First-principles data

| Compound | Space group | System | Method | Remark | Result | measured |
|---|---|---|---|---|---|---|
| HfOS (hafnium oxysulfide) | P213 | - | DFT-r2SCAN | - | ρ_calc 8.21 g/cm3; energy relative to the most stable decomposition products -4 meV/atom; cohesive energy 6.86 eV atom⁻¹ | - |
| CuCrVS4 | Imma | - | DFT-r2SCAN | - | volume per atom 17.1 Å3/atom | - |
| CuGaSnSe4 | I-4 | - | DFT-r2SCAN | - | volume per atom 25.1 Å3/atom | - |
| GaTa4Se8 | F-43m | element: Se | r2SCAN, with a core hole | - | average Se 3d5/2 binding energy (core-hole method) 54.37 eV; site-to-site spread in Se 3d5/2 binding energy (max − min) 0.31 eV | - |
| RbMo3Cl7 | C2/c | - | an independent-particle absorption spectrum (r2SCAN+U+rVV10) | - | theoretical maximum solar cell efficiency for a film 30 nm thick 2.2 % | - |
| DyFe2Si2 | I4/mmm | - | DFT-r2SCAN | 4f moments left out | magnetic moment per atom 1.00 μB/atom | - |
| RbSmSe4 | P4/nbm | - | G₀W₀@r2SCAN | 4f levels left out | theoretical minimum direct G0W0 band gap without excitonic effects 2.65 eV | - |
| Na7Cd | Fm-3m | - | DFT-r2SCAN | - | formation enthalpy 0.01 eV atom⁻¹ | - |
| Rb2ZrTe3 | P21/c | - | r2SCAN+rVV10 | - | ρ_calc 4.70 g/cm3; energy relative to the most stable decomposition products -30 meV/atom; cohesive energy 3.75 eV atom⁻¹ | - |
| Ti6MoCo5 | Immm | - | DFT-r2SCAN | - | ρ_calc 6.86 g/cm3; energy relative to the most stable decomposition products 11 meV/atom; cohesive energy 5.11 eV atom⁻¹; total density of states (TDOS) at EF 0.50 per eV per atom | - |
| AuTh4Se3 | I4/mmm | - | r2SCAN+rVV10 | without scattering by electrons; metallic, and in good metals electrons carry most of the heat; the lattice part leaves out scattering by electrons, so may be too high | r2SCAN phonon thermal conductivity in the a direction at 300 K from Boltzmann transport theory 28.95 W/m-K; lattice thermal conductivity along the b axis at 300 K (BTE, r2SCAN) 28.95 W/m-K; c-axis κ_lat at 300 K from first-principles Boltzmann transport (r²SCAN) 20.35 W/m-K; average lattice thermal conductivity κL at 300 K without isotope scattering (Boltzmann transport equation, r2SCAN) 26.26 W/m-K; maximum directional lattice thermal conductivity at 300 K from the Boltzmann transport equation with r2SCAN 28.95 W/m-K | - |
| Tc8Co | I4/mmm | - | r2SCAN+DMFT at 600 K with a fixed double counting | - | relative change in resistivity for a tenfold reduction in the assumed scattering rate 82 % | - |
| GaAl3N4 | Pm | - | r2SCAN with the gap of HSE06, with independent particles | - | imaginary part of the film's refractive index at 193 nm 0.22; n_film(193 nm) 2.57 | - |
| Sr2CaGe2N2 | P21/m | (20-1) surface | DFT-r2SCAN | - | work function φ 2.87 eV | - |
| Ca9Sn3O2 (01-12) surface | P-3m1 | - | DFT-r2SCAN | - | surface energy γ 0.80 J m⁻² | - |
| HgCd4Ga2Se8 | I-4m2 | - | r2SCAN+rVV10 | - | volume per atom 27.0 Å3/atom | - |
| Sr2CeO4 (distrontium cerate) | Pbam | - | AMSET (on r2SCAN's bands) | - | electron mobility (μe) in the PD 1.0 cm2/V·s; photodiode hole mobility μh 2.8 cm2/V·s | - |
| CuHgMn2O6 | P-1 | temperature: 300, grain: 20 | DFT-HSE06 | - | fraction of the scattering of heat-carrying phonons arising from four-phonon (4ph) processes in an HSE06 Boltzmann transport calculation at 300 K 8.5 %; HSE06 BTE mean free path Λ50 at 50% thermal conductivity accumulation at 300 K 17.5 nm | - |
| SiTe2 | C2/c | - | DFT-HSE06 | - | theoretical minimum vertical gap between the valence and conduction bands 1.41 eV | - |
| Co2Al5 | P63/mmc | - | DFT-r2SCAN | - | bulk modulus B0 139 GPa | - |
| B2 FeCo | Pm-3m | - | phonons alone in PBEsol, with the spins held in order, at 300 K | - | resistivity due to electron-phonon scattering at 300 K 2.45 micro-ohm cm; phonon-limited electron MFP at 300 K 59.9 nm | FeCo (phase not stated): resistivity = 7 μΩ cm (nominal 50% Fe, 50% Co alloy (Permendur)) |
| ScTiAs | P4/nmm | - | DFT-PBEsol | - | bulk modulus B0 118 GPa | - |
| CuIn2AsTe2 | I-4m2 | - | Boltzmann equation in r2SCAN | without scattering by electrons | κph anisotropy ratio (max/min, 300 K, r2SCAN-BTE) 1.44; smallest principal value of the lattice thermal conductivity tensor at 300 K from the Boltzmann transport equation with r²SCAN 6.75 W/m-K; direction-averaged lattice contribution to the thermal conductivity at 300 K from Boltzmann transport theory at the r2SCAN level 8.75 W/m-K | - |
| Ce5Nb2O12 | C2/m | - | DFT-HSE06 | - | theoretical minimum vertical gap between the valence and conduction bands 0.19 eV | - |